First-principles data

With r²SCAN+D4, we obtain for ZnCN2 (zinc cyanamide) (space group I-42d) a density of 3.40 g/cm³ and an energy above competing phases of -126 meV/atom. Calculations on LuScW2N6 (space group Pc) with r²SCAN+rVV10 yield a density of 9.90 g/cm³, an energy above competing phases of 28 meV/atom and a cohesive energy of 6.63 eV/atom. With r²SCAN+rVV10, we obtain for CsBrF (space group I4/mmm) a density of 4.31 g/cm³ and a cohesive energy of 3.05 eV/atom. In the lab, Zn2TiO4 (spinel, Fd-3m) shows a density of 5.12 g/cm³. Calculations on Zn2TiO4 (zinc orthotitanate) (space group Imma) with r2SCAN meta-GGA yield a density of 5.34 g/cm³ and a cohesive energy of 5.05 eV/atom. With r²SCAN+rVV10, we obtain for YHO (yttrium hydride oxide) (space group Pnma) a density of 4.73 g/cm³, an energy above competing phases of -30 meV/atom and a cohesive energy of 5.71 eV/atom. Experimentally, ZnF2 (phase not stated) has a density of 4.95 g/cm³ (tetragonal). With r²SCAN+U, we obtain for ZnF2 (space group Fm-3m) a density of 5.54 g/cm³. With r2SCAN meta-GGA, we obtain for Er7Tl (space group Fm-3m) a density of 9.70 g/cm³ and a states at Fermi level of 0.454 per eV per atom. With r²SCAN+rVV10, we obtain for ZnGe2Se3 (space group P3m1) a density of 5.29 g/cm³ and a cohesive energy of 3.34 eV/atom. Calculations on RaCaGe (space group P4/nmm) with r²SCAN+rVV10 yield a density of 5.35 g/cm³, an energy above competing phases of -44 meV/atom and a cohesive energy of 3.31 eV/atom. When TiS2 (P-3m1) is measured, the density is 3.22 g/cm³ (hexagonal) and the cohesive energy is 4.94 eV per atom (heats of formation). Calculations on TiS2 (titanium disulfide) (space group P-3m1) with r2SCAN meta-GGA yield a density of 3.07 g/cm³, an energy above competing phases of -33 meV/atom and a cohesive energy of 5.03 eV/atom. With r2SCAN meta-GGA, we obtain for Li2Be2O3 (space group C2/m) a density of 2.51 g/cm³, an energy above competing phases of 32 meV/atom and a cohesive energy of 5.27 eV/atom. With r2SCAN meta-GGA, we obtain for LiAu2 (space group Fd-3m) a density of 11.56 g/cm³, an energy above competing phases of 93 meV/atom, a cohesive energy of 3.14 eV/atom and a states at Fermi level of 0.28 per eV per atom. With r2SCAN meta-GGA, we obtain for LaIrIn5 (space group P4/mmm) a density of 8.87 g/cm³, an energy above competing phases of -28 meV/atom, a cohesive energy of 3.83 eV/atom and a states at Fermi level of 0.33 per eV per atom. With r2SCAN meta-GGA, we obtain for corundum-type Mg4Ta2O9 a density of 6.20 g/cm³, an energy above competing phases of -24 meV/atom and a cohesive energy of 6.32 eV/atom. Calculations on Cs2NbOCl5 (space group I4mm) with r²SCAN+rVV10 yield a density of 3.53 g/cm³, an energy above competing phases of -17 meV/atom and a cohesive energy of 4.18 eV/atom. With r2SCAN meta-GGA, we obtain for LiPt (space group P63/mmc) a density of 12.35 g/cm³, a cohesive energy of 4.27 eV/atom and a states at Fermi level of 0.28 per eV per atom. With r2SCAN meta-GGA, we obtain for La2Lu4Pd2Ag3 (space group I4/mmm) a density of 9.69 g/cm³, a cohesive energy of 4.30 eV/atom and a states at Fermi level of 0.831 per eV per atom. Calculations on NaSrNiGe (space group Cmcm) with r2SCAN meta-GGA yield a density of 3.45 g/cm³, an energy above competing phases of 58 meV/atom, a cohesive energy of 3.21 eV/atom and a states at Fermi level of 0.51 per eV per atom. With GGA-PBE, we obtain for NaLi4 (space group I4/m) a density of 0.72 g/cm³, an energy above competing phases of 28 meV/atom, a cohesive energy of 1.47 eV/atom and a states at Fermi level of 0.49 per eV per atom. Calculations on SrBiI (space group I4/mmm) with r²SCAN+rVV10 yield a density of 6.66 g/cm³, an energy above competing phases of -28 meV/atom, a cohesive energy of 3.33 eV/atom and a states at Fermi level of 0.18 per eV per atom. With r2SCAN meta-GGA, we obtain for cubic VFeSb a density of 7.54 g/cm³, a cohesive energy of 4.07 eV/atom and a states at Fermi level of 0.225 per eV per atom. Calculations on RbSrPSe2S2 (space group Pnma) with r²SCAN+rVV10 yield a density of 3.65 g/cm³ and a cohesive energy of 3.84 eV/atom. With r2SCAN meta-GGA, we obtain for YRu2As2 (space group I4/mmm) a density of 8.39 g/cm³, an energy above competing phases of 75 meV/atom, a cohesive energy of 5.28 eV/atom and a states at Fermi level of 0.41 per eV per atom. With GGA-PBE, we obtain for KBaCuO3 (space group Imm2) a density of 4.72 g/cm³, an energy above competing phases of 83 meV/atom, a cohesive energy of 4.05 eV/atom and a states at Fermi level of 0.79 per eV per atom.